Computed values

We ran HSE06 ΔSCF on r²SCAN+rVV10 geometries on a C atom (in C6H14O2Ti; bonded to H, O and 2 C; C-O 1.42 Å, C-C 1.52 Å) of the adsorbed product of the step O-H* + O-Ti(OiPr)3* → (O)2Ti(OiPr)2* + iPrOH (earlier: Ti(OiPr)4 binds at O-H and loses OiPr as iPrOH) on hydroxylated (-111) surface of monoclinic HfO2 with 2.3 terminal and 2.3 bridging OH groups per nm² (coverage 0.76 per nm²) (remark: not checked against measurements; the product may have lower forms) and found that its core-level C 1s binding-energy shift (relative to C bonded to H, O and 2 C in gaseous Ti(OiPr)4) is -0.12 eV. When gaseous Re(SiCl3)F5 is calculated with ωB97X-D3(BJ), the dipole moment is 1.19 D. When Ge on Hf's site in HfZrO4 [Pc] (net spin 1 μB at charge -1 and 0 μB at charge -2) is calculated with DD-r²SCAN (remark: one charge is never the lowest (negative U); such values missed their lab check), the FWHM at 0 K of the luminescence from electron capture by a centre of charge -1 is 0.58 eV. When I-adsorbed Al(100) (θ = 6.3 I/nm², initially adsorbate-free surface) (1.27 nm² cell) is calculated with rev-vdW-DF2//r²SCAN+rVV10 (remark: a rebuilt layer, which a real surface needn't reach; r2SCAN+rVV10 missed its lab check on level shifts), the work function Φ is 5.24 eV and the work function shift with respect to the unmodified surface is 0.80 eV. When aqueous-phase Si–N bond breaking by HF in silicon nitride modeled by the Si(OH)3-NHSiH3 cluster (4 further explicit waters, etchant at 1 mol/L, associative path) is calculated with r²SCAN-D4/SMD//B3LYP-D4 (remark: this method missed its lab check; the change with temperature is unreliable; ωB97M-V's Si-N barriers are far below those from measured etch rates), the log10 of the per-bond transition state theory rate in s⁻¹ at 80 °C in 1 M etchant is 4.7. When the recoil ejection of Cl from the surface of initially clean Ge(100)-p(2×2) (asymmetric dimers) with 12.5 Cl/nm² added (kick along the outward normal to the Cl atom, which has 1 Cl-Ge bond to the surface and is outermost, 1.28 nm² cell at 0 K) is calculated with r2SCAN meta-GGA, the length of the Cl-Ge bond anchoring it to the surface prior to recoil is 2.15 Å and the pre-kick Bader charge of the kicked Cl is -0.48 e. When oxidation in aqueous solution of the Si-Si bond in SiF2-Si on an edge of a ten-silicon-atom cage capped with H, mimicking a (100) face, by H2O2 together with HCl (3 further explicit waters, etchant at 1 mol/L, its parts already together, multistep oxidation) is calculated with ωB97M-V/SMD//B3LYP-D4 (remark: this method missed its lab check), the largest free energy barrier at 25 °C measured from the reactants or any preceding minimum is 72.7 kJ/mol and the common logarithm of the transition-state theory (TST) rate per bond per second with 1 molar pre-associated etchant at 25 °C is 0.1. When the reaction O-Ta(NtBu)(NEt2)2* + H2O → O-Ta(NtBu)(NEt2)(OH)* + HNEt2 (co-reactant's ligand exchange; following O-H* + Ta(NtBu)(NEt2)3 → O-Ta(NtBu)(NEt2)2* + HNEt2; the grafted Ta is bonded to one O and two OH of the surface) on hydroxylated α-Al2O3(0001), with 15.3 bridging OH per nm² (1.37 nm² cell) is calculated with transition-state theory on r²SCAN+rVV10 (remark: this method missed its lab check on barriers; a higher saddle may lie on the way; a lower path may exist), the base-10 log of the elementary-step rate constant, in s⁻¹, from the adsorbed initial state at 300 °C is 1.2 and the base-10 log of the elementary-step rate constant, in s⁻¹, from the adsorbed initial state at 400 °C is 2.9.